Formula  Space group  System  Method  Remark  Result
HfNiGeSi  Pmn2_1, no. 31  -2.4% biaxial strain in the (010) plane  SevenNet-0 (machine-learned potential)  doubtful: it relaxed to a cell whose proportions differ from the given one's by over 8%  strain energy 8.101 meV/atom; mean in-plane stress σ∥ (positive = tensile) -3.293 GPa
B2 ruthenium monoaluminide  -  -2.4% uniaxial strain along [110]  PET-MAD-S 1.6 (machine-learned potential)  -  strain energy 7.237 meV/atom; uniaxial tensile stress (negative in compression) -7.242 GPa